Simulation summary

With r²SCAN, we obtain for Ru at the Ti position (Ru_Ti) in tetragonal PbTiO3 a Bader charge of the Ru atom (defect charge +2) of 2.23 e, a Bader charge of the Ru atom (defect charge +1) of 2.11 e, a Bader charge of the Ru atom (defect charge 0) of 1.87 e, a Bader charge of the Ru atom (defect charge -1) of 1.62 e and a Bader charge of the Ru atom (defect charge -2) of 1.35 e.
Calculations on a Zn atom (bonded to 4 O; 3.73 Å from the defect) at an O vacancy holding one H (charge +1; as H on metal; the missing O was bonded to 2 In and 1 Zn; nearest metals Zn at 1.9 Å, In at 1.9 Å, In at 2.1 Å, Zn at 3.4 Å and Zn at 3.5 Å) in amorphous oxide of In and Zn in the atomic ratio 1:1 with HSE06 on r2SCAN geometries (remark: such values missed their lab check; a learned potential made the glass) yield a quadrupole coupling C_Q of ⁶⁷Zn of -19.1 MHz.
Calculations on the TeF4 + F⁻ channel of DEA to gaseous TeF5 with CCSD(T)//ωB97X-D3(BJ) (remark: not checked against measurements) yield a thermochemical threshold energy at 0 K of -1.62 eV.
With r2SCAN+rVV10//rev-vdW-DF2, we obtain for H2O adsorbed at the Si-terminated (011) face of MnP-structured RhSi, with axes b < a < c (remark: the same calculation in rev-vdW-DF2 missed its lab check) an adsorption energy (negative if bound) of -0.77 eV.
With r2SCAN ΔSCF on r2SCAN+rVV10 geometries, we obtain for a Si atom (bonded to 4 Cl, and to Si of the surface) of intact adsorbed SiCl4 on bare NiSi(010), in the setting Pnma, whose b is the shortest axis (coverage 0.89 per nm²) (remark: not checked against measurements; the thin slab distorts; the surface is metastable, as it has a lower form; at best metastable, as a reacted form is lower) a core-level Si 2p3/2 binding-energy shift (relative to Si bonded to 4 Cl in gaseous SiCl4, after adding the adsorbate-free surface's work function) of -3.52 eV, an initial-state part of the Si 2p3/2 shift (relative to Si bonded to 4 Cl in gaseous SiCl4, after adding the adsorbate-free surface's work function) of -0.55 eV and a final-state (screening) part of the Si 2p3/2 shift (relative to Si bonded to 4 Cl in gaseous SiCl4, after adding the adsorbate-free surface's work function) of -2.97 eV.
With rev-vdW-DF2, we obtain for the elementary step NH(ads) + O(ads) → OH(ads) + N(ads) on Ru(10-15) (remark: this method missed its lab check) an activation barrier from the separately adsorbed reactants of 0.71 eV.
Calculations on SiGe (F-43m) with B on 3.12% of the Si sites (7.3×10²⁰ cm⁻³) (ordered alloy, periodic array of neutral dopants, at the undoped r2SCAN lattice, no spin-orbit coupling) with r²SCAN (remark: the same calculation in HSE06 missed its lab check) yield a theoretical change in the band gap (undoped host with as many holes in jellium) of 0.016 eV, an optical effective mass (undoped host with as many holes in jellium) of 0.318 m_e and a unscreened plasma energy (undoped host with as many holes in jellium) of 1.78 eV.
With r²SCAN, we obtain for a Zn atom (bonded to 4 O; 2.50 Å from the defect) at interstitial H (charge -1; as a hydroxyl; nearest metals Ga at 2.4 Å, Zn at 2.5 Å, Zn at 2.5 Å, Zn at 2.6 Å and Zn at 3.0 Å) in amorphous oxide of Ga and Zn in the atomic ratio 1:2 (remark: not checked against measurements; a learned potential made the glass; it may ionize in a larger cell; metals trap two of the electrons, and in HSE06 such forms are almost never as stable as charge +1; without the cell's charged background, about 0.2 eV higher per unit of positive charge; with the core hole its sign may differ) an initial-state Zn 1s binding-energy shift (relative to its element's mean in the defect-free film) of -0.02 eV and an initial-state Zn 1s binding-energy shift (relative to the same atom without the defect) of 0.11 eV.
With scalar-relativistic r2SCAN, we obtain for a pair of neutral Ca and Bi atoms in vacuum (lowest unrestricted SCF solution located) an expectation value of S² (0.7 Å apart) of 3.77, an expectation value of S² (0.8 Å apart) of 3.76, an expectation value of S² (0.9 Å apart) of 3.76, an expectation value of S² (1 Å apart) of 0.75, an expectation value of S² (1.1 Å apart) of 0.75 and an expectation value of S² (1.2 Å apart) of 0.75.
Calculations on the fragmentation pathway [CH2FCF3]⁺ → CF3CH2 + [F]⁺ (gas phase) (parent molecule: 1,1,1,2-tetrafluoroethane) with ωB97M-V//ωB97X-D3(BJ) (remark: not checked against measurements) yield a dissociation energy at 0 K of 10.23 eV.
Calculations on fragmentation of a free Bi(SiH3) molecule into Bi⁺ + SiH3⁻ by inelastic electron scattering with PBE0-D3(BJ)//ωB97X-D3(BJ) (remark: not checked against measurements; an atom's spin-orbit lowering may be too small) yield a thermochemical threshold energy at 0 K of 8.08 eV.
With r²SCAN, we obtain for wurtzite AlN with B on 16.7% of the cation sites ((0001) film at -3% biaxial strain, one quasi-random Al40B8N48 cell, single domain) (remark: not checked against measurements; linear only in small strains; functionals disagree widely) a piezoelectric constant e33 of -0.23 C/m².
Calculations on a surface O atom (bonded to Al, and to P of the adsorbate; accepting an H bond from O; 0.3 Å above the adsorbate-free surface's top heavy atom) beside reacted PCl3 (split into Cl2P (on O) and HCl (with H from the slab, with no bond to the surface)) on hydroxylated α-Al2O3(0001) termination with 15.3 μ-OH/nm² (adsorbate coverage of 0.73 per nm²) with PBEsol ΔSCF on r2SCAN+rVV10 geometries (remark: its lab check passed, but had no case like this; other products may be lower) yield a core-level O 1s binding energy (from the vacuum level of the adsorbate-free surface, calibrated to one measured line) of 536.01 eV and a core-level O 1s binding-energy shift (relative to the substrate's own line) of 1.67 eV.
With RPBE//rev-vdW-DF2, we obtain for SiCl2I2 adsorbed on Si-terminated C54-TiSi2(111) (remark: the same calculation in rev-vdW-DF2 missed its lab check) an adsorption energy (negative if bound) of 0.40 eV and a formation energy (against HCl(g), SiH4(g), HI(g) and H2(g)) of -2.10 eV.
With HSE06 on r2SCAN geometries, we obtain for an In atom (bonded to 6 O; 3.99 Å from the defect) at interstitial H (charge -1; as a hydroxyl; nearest metals Ga at 2.5 Å, In at 2.5 Å, Ga at 2.5 Å, Ga at 2.8 Å and In at 2.9 Å) in amorphous In-Ga oxide (In:Ga = 1:5) (remark: such values missed their lab check, which had only other elements; a learned potential made the glass; metals trap two of the electrons, and in HSE06 such forms are almost never as stable as charge +1) a quadrupole coupling C_Q of ¹¹⁵In of 119 MHz.
With rev-vdW-DF2, we obtain for a single Cu adatom on diamond(111), with one H on each top C atom (remark: the same calculation in r2SCAN+rVV10 missed its lab check on metal adatoms; a lower site between the capping atoms may have been missed) an adsorption energy from the free atom (negative if bound) of -0.341 eV.
Calculations on Pca2₁ HfO2 with 6.25% In on cation sites, compensated by vacancies on 1.56% of O sites (σ = 0, single SQS configuration, Hf30In2O63) with DFT-LDA yield a mean static permittivity (at fixed strain) of 20.8, a static permittivity along the long axis a (at fixed strain) of 18.6, a static permittivity along b (at fixed strain) of 22.6 and a static permittivity along the polar axis c (at fixed strain) of 21.3.
Calculations on an O atom (bonded to 1 In, 1 Ga and 1 Zn; to 1 In, 1 Ga and 2 Zn without the defect; 3.09 Å from the defect) at an O vacancy (charge +2; the missing O was bonded to 2 In, 1 Ga and 1 Zn; nearest metals Ga at 2.2 Å, In at 2.3 Å, In at 2.6 Å, Zn at 3.7 Å and Zn at 3.7 Å) in low-density a-InGaZnO4 model with ρ = 5.53 g·cm⁻³ with HSE06 on r2SCAN geometries (remark: such values missed their lab check; a learned potential made the glass; includes a lasting rearrangement of the glass) yield a quadrupole coupling C_Q of ¹⁷O of 5.05 MHz.
Calculations on Mg at the Cu position (Mg_Cu) in CuAl2 in I4/mcm, no. 140 with r²SCAN (remark: not checked against measurements) yield a formation energy relative to that of Mg's most stable site (extreme Cu-rich limit, where a native defect costs no energy) of 2.10 eV, a formation energy relative to that of Mg's most stable site (extreme Al-rich limit, where a native defect costs no energy) of 0.77 eV and a formation energy relative to that of Mg's most stable site (chemical potentials midway between their two extremes) of 1.44 eV.
With HISS, we obtain for O-deficient site (V_O) with 2 F added, close to the a-Al2O3/a-InGaZnO4 interface (depth in a-Al2O3 = 5.1 Å, relative to interface 2) (remark: one site in one model; includes a wider rearrangement of the stack; a lower structure may be missing; not checked against measurements) a passivation reaction energy (negative if exothermic) exchanging atoms with F2 molecules (Fermi level at mid-gap of amorphous InGaZnO4) of -4.26 eV and a passivation reaction energy (negative if exothermic) from 2 HF, releasing H2 (Fermi level at mid-gap of amorphous InGaZnO4) of 1.82 eV.
With r2SCAN-D4//ωB97X-D3(BJ), we obtain for the gas-phase protolysis Ga(CH3)3 + HI → Ga(CH3)2I + CH4 a reaction enthalpy at 298 K of -163.8 kJ/mol.
Calculations on gaseous TiH3Cl (name: chlorotrihydridotitanium) with B2GP-PLYP-D3(BJ)//ωB97X-D3(BJ) (remark: not checked against measurements) yield a vertical ionization energy of 11.43 eV, an adiabatic ionization energy (the cation is rearranged) of 7.75 eV, a vertical electron affinity of 1.48 eV, an adiabatic electron affinity of 1.91 eV and an anion vertical detachment energy of 2.18 eV.
Calculations on Si3Ge (P-4m2) with a substitutional In concentration of 7.5×10²⁰/cm³ (2.08% of Si lattice sites) (ordered alloy, periodic array of neutral dopants, site beside 2 Si and 2 Ge, at the undoped r2SCAN lattice, site symmetry mm2, no spin-orbit coupling) with r²SCAN (remark: not checked against measurements; another form is close in energy, and other methods may prefer it) yield an energy of the conduction valley at 0.33 of the way from Γ to Z relative to the band edge (undoped host) of 0.189 eV and a change on doping in the energy of the conduction valley at 0.33 of the way from Γ to Z relative to the band edge of 0.008 eV.
Calculations on the reaction O-H* + ZnCl2 → O-ZnCl* + HCl (first ligand exchange) on bixbyite In2O3(111) ALD starting surface with 3.4 bridging hydroxyls (OH) per nm² (cell cross-section 1.78 nm² parallel to the surface) with r2SCAN+rVV10 (remark: not checked against measurements) yield an adsorption energy before reaction (negative if bound) of -2.48 eV, a reaction energy (from the separated reactants to the separated products) of -0.07 eV, a reaction energy (from the separated reactants to the adsorbed products, before desorption) of -0.44 eV and a desorption energy of the gaseous product of 0.36 eV.
Calculations on the gas-phase dissociative ionization e⁻ + SeHPh → SePh⁺ + H + 2 e⁻ with B2GP-PLYP-D3(BJ)//ωB97X-D3(BJ) (remark: not checked against measurements) yield a thermochemical threshold energy at 0 K of 11.19 eV.
With scalar-relativistic LDA, we obtain for a pair of neutral As and Nb atoms in vacuum (lowest-energy state found, with respect to the isolated atoms) (remark: not checked against measurements) an interaction energy (2.2 Å apart) of -4.790 eV.
Calculations on the bond-cleaving attack of water, assisted by ethylenediamine (en), on the Si–N bond of the Si3N4 cluster model Si(NH2)2(OH)-NHSiH3 in the aqueous phase (associative attack at 1 molar etchant, with 3 more water molecules included explicitly) with B3LYP-D4/C-PCM (remark: this method missed its lab check; ωB97M-V's Si-N barriers are far below those from measured etch rates) yield a Gibbs energy rise at 25 °C (between the two points that set ωB97M-V's barrier) of 64.3 kJ/mol.
Calculations on gaseous ReI (name: rhenium monoiodide) with r2SCAN-D4//ωB97X-D3(BJ) (remark: not checked against measurements; a ground state's spin is unsure; probably a little low, as the bonds to iodine come out too short) yield a vertical electron affinity of 1.60 eV.
With r²SCAN, we obtain for a Ga atom (neighbours O at 1.86, 1.88, 2.05 and 2.15 Å; H at 1.64 Å; nearest metal Ga at 3.07 Å; 1.64 Å from the defect) at an O vacancy holding one H (charge +1; as H on metal; the missing O was bonded to 3 Ga; nearest metals Ga at 1.8 Å, Ga at 1.8 Å, Ga at 2.6 Å, Ga at 3.1 Å and Ga at 3.4 Å) in am-Ga2O3 (remark: not checked against measurements; a learned potential made the glass; without the cell's charged background, about 0.2 eV higher per unit of positive charge; with the core hole its sign may differ) an initial-state Ga 1s binding-energy shift (relative to its element's mean in the defect-free film) of 0.84 eV and an initial-state Ga 1s binding-energy shift (relative to the same atom without the defect) of 0.42 eV.
With ωB97M(2) with measured sublimation enthalpies, we obtain for the reaction Rh(C2H4)2Cp(g) + 23/2 H2(g) → Rh(s) + 9 CH4(g) (remark: the same calculation in ωB97M-V missed its lab check) a reaction enthalpy at 298 K of -9.44 eV.
Calculations on interstitial O in amorphous In-Ga-O with an In/Ga atomic ratio of 1/2 (peroxo site, q = 0 geometry: d(O–Ga) = 1.95 Å, d(O–In) = 2.18 Å, d(O′–In) = 2.14 and 2.15 Å) with DD-PBE0 (remark: a learned potential made the glass; not checked against measurements, and a related check on crystals missed; a single hole may be bound too weakly; one site in one model; includes a lasting rearrangement of the glass) yield an effective correlation energy U of -1.35 eV.
Calculations on a rutile TiO2 supercell (8 formula units) with 1 Al substituting for Ti and 1 F for O (lowest-energy configuration found, (001) film under 0% biaxial strain, space group Cm) with DFT-LDA (remark: not checked against measurements) yield a strain energy relative to the stress-free cell of 0.0 meV per formula unit and a mean in-plane stress (positive if tensile) of 0.0 GPa.